First-principles data

hexagonal diamond Sn in P63/mmc / r2SCAN / Sn–Sn nearest-neighbor distance: 2.84 Å
Ca6MgIn3 in P21/m / r2SCAN / Ca–In nearest-neighbor distance: 3.24 Å / Ca–Mg nearest-neighbor distance: 3.32 Å / Ca–Ca nearest-neighbor distance: 3.45 Å
sodium yttrium plutonium selenide (Na3Y2PuSe6) in C2/m / r2SCAN+rVV10 / Y–Se nearest-neighbor distance: 2.87 Å / Pu–Se nearest-neighbor distance: 2.92 Å / Na–Se nearest-neighbor distance: 2.98 Å
francium potassium lanthanum fluoride (Fr2KLaF6) in Fm-3m / r2SCAN / La–F nearest-neighbor distance: 2.32 Å / K–F nearest-neighbor distance: 2.56 Å / Fr–F nearest-neighbor distance: 3.45 Å
intermetallic ZrNi2Rh in P4/mmm / r2SCAN / Ni–Ni nearest-neighbor distance: 2.67 Å / Zr–Rh nearest-neighbor distance: 2.67 Å
rubidium thallium hafnium sulfide (RbTlHfS3) in P2_1/m / r2SCAN+rVV10 / Hf–S nearest-neighbor distance: 2.45 Å / Tl–S nearest-neighbor distance: 2.93 Å / Rb–S nearest-neighbor distance: 3.27 Å
gadolinia in R-3c / r2SCAN / Gd–O nearest-neighbor distance: 2.28 Å
samarium palladium antimonide (SmPdSb) in P6_3/mmc / r2SCAN / Pd–Sb nearest-neighbor distance: 2.63 Å / Sm–Sb nearest-neighbor distance: 3.29 Å
B2C3Tb2 in Cmmm / r2SCAN / C–C nearest-neighbor distance: 1.33 Å / B–C nearest-neighbor distance: 1.54 Å / Tb–C nearest-neighbor distance: 2.55 Å
potassium sodium plutonium bromide (KNaPu2Br8) in P2/m / r2SCAN+rVV10 / Pu–Br nearest-neighbor distance: 2.81 Å / Na–Br nearest-neighbor distance: 2.90 Å / K–Br nearest-neighbor distance: 3.14 Å
HoAsO in Imm2 / r2SCAN / Ho–O nearest-neighbor distance: 2.23 Å / As–As nearest-neighbor distance: 2.57 Å
nickel tin antimonide (Ni9Sn2Sb) in P4/mmm / r2SCAN / Ni–Ni nearest-neighbor distance: 2.60 Å / Ni–Sb nearest-neighbor distance: 2.60 Å / Ni–Sn nearest-neighbor distance: 2.60 Å